DFT results

Formula; Space group; System; Method; Remark; top zone-centre optical mode [cm-1]
MoV6; #148; +1.5% (0001) biaxial strain; DFT (r2SCAN); without LO-TO splitting; 250
CuSi2; #225; -; hybrid DFT (HSE06); without LO-TO splitting; 231
CdPb2S5Sn2; #166; -; DFT (PBEsol); without LO-TO splitting; 238
LuPb; Cmcm; -; DFT (r2SCAN); without LO-TO splitting; 125
AsGa2InP2; #119; -; PET-MAD-S 1.6 (machine-learned potential); without LO-TO splitting; 344
CuInNi; #38; -; DFT (r2SCAN); without LO-TO splitting; 276
S3Te4Zn7; #44; +4.5% shear deformation between [001] and [100]; DFT (r2SCAN); without LO-TO splitting; 323
Ag8Re; #139; lattice fixed to that of RePt8; MACE-MPA-0 (machine-learned potential); without LO-TO splitting; 200
C2SiTi2W; #156; -; PET-MAD-S 1.6 (machine-learned potential); without LO-TO splitting; 644
Au2GaMg; #123; -; PET-OMat-S (machine-learned potential); without LO-TO splitting; 217
GePbPt10; #2; -; DFT (r2SCAN); without LO-TO splitting; 208
FePt2Ni; P4/mmm; +0.5% biaxial strain in the (001) plane; EAM (force field); without LO-TO splitting; 240
AuHf4Ir; #123; +2% uniaxial strain parallel to [001]; DFT (PBEsol); without LO-TO splitting; 174
CdHgMg2S2Se2; #25; -; r2SCAN+D3(BJ); without LO-TO splitting; 347
La2B3C; Imm2; -; DFT (PBEsol); without LO-TO splitting; 742
ZnNi2Sb; Fm-3m; on the lattice of MgNi2Sb; DFT (PBEsol); without LO-TO splitting; 158
As3HgMgPPb2; #1; lattice fixed to that of MgHgSn2As3P; DFT (PBEsol); without LO-TO splitting; 368
CuIn4Ni; #123; lattice fixed to that of NiAuIn4; SevenNet-0 (machine-learned potential); without LO-TO splitting; 152
CuGePSe; #160; lattice fixed to that of CuGePS; DFT (r2SCAN); without LO-TO splitting; 419
Cd4S3Se; Cm; -; DFT (r2SCAN); without LO-TO splitting; 288
AsIrTe; #31; -; DFT (r2SCAN); without LO-TO splitting; 269
F4In2Sn; #139; -; DFT (LDA); without LO-TO splitting; 338
S2Sc3; #166; +2.25% shear deformation between [11-20] and [0001]; hybrid DFT (HSE06); without LO-TO splitting; 346
AsMgNaO4; #82; 10 GPa; DFT (PBEsol); without LO-TO splitting; 855